DFT results

crystal & space group & lab value & method & result \\
\hline
Hf2CuB3 & P-3m1 & - & r²SCAN & calculated density 10.92 g/cm^3; energy relative to the most stable decomposition products 101 meV atom⁻¹; E$_{coh}$ 6.61 eV per atom; DOS at E$_F$ 0.19 per eV per atom \\
ordered SrHf$_{0.5}$Zr$_{0.5}$O$_3$ & P2$_1$/c & - & r²SCAN & calculated density 6.52 g/cm^3; energy relative to the most stable decomposition products 0 meV atom⁻¹; E$_{coh}$ 6.89 eV per atom \\
Co$_3$CuGe$_4$ & Pm & - & r²SCAN & calculated density 8.26 g/cm^3; energy relative to the most stable decomposition products 46 meV atom⁻¹; E$_{coh}$ 4.23 eV per atom; DOS at E$_F$ 0.22 per eV per atom \\
Sc$_3$SbTe & P4/nmm & - & r²SCAN & calculated density 5.30 g/cm^3; energy relative to the most stable decomposition products 19 meV atom⁻¹; E$_{coh}$ 4.44 eV per atom; DOS at E$_F$ 0.67 per eV per atom \\
La$_9$Pt$_{26}$B$_{10}$ & I4/mmm & - & r²SCAN & calculated density 14.20 g/cm^3; energy relative to the most stable decomposition products 40 meV atom⁻¹; E$_{coh}$ 6.37 eV per atom; DOS at E$_F$ 0.27 per eV per atom \\
Pt2SnGe2 & P63/mmc & - & r²SCAN & calculated density 11.48 g/cm^3; energy relative to the most stable decomposition products -5 meV atom⁻¹; E$_{coh}$ 4.93 eV per atom; DOS at E$_F$ 0.29 per eV per atom \\
CuGeNa$_7$O$_{48}$Pr$_{16}$Ru$_7$ & P$\bar{1}$ & - & r²SCAN & calculated density 6.48 g/cm^3; energy relative to the most stable decomposition products 24 meV atom⁻¹ \\
Nb$_2$SbSe$_2$ & P2$_1$/m & - & r2SCAN+rVV10 & calculated density 7.18 g/cm^3; E$_{coh}$ 5.12 eV per atom; DOS at E$_F$ 0.367 per eV per atom \\
LiCdAl3Si3O12 & P-3 & - & r²SCAN & calculated density 3.22 g/cm^3; energy relative to the most stable decomposition products 46 meV atom⁻¹; E$_{coh}$ 5.97 eV per atom \\
Hf3N4 & I-43m & Hf3N4 (cubic (c-Hf3N4), I-43d): density 13.06 g/cm³ & r²SCAN & calculated density 10.52 g/cm^3; energy relative to the most stable decomposition products 112 meV atom⁻¹; E$_{coh}$ 7.23 eV per atom \\
In$_4$SnSe$_4$ & I$\bar{4}$ & - & r2SCAN+rVV10 & calculated density 5.33 g/cm^3; energy relative to the most stable decomposition products 74 meV atom⁻¹; E$_{coh}$ 3.29 eV per atom \\
CdAlSbTe & Pmn2$_1$ & - & r2SCAN+rVV10 & calculated density 5.11 g/cm^3; energy relative to the most stable decomposition products 6 meV atom⁻¹; E$_{coh}$ 2.96 eV per atom \\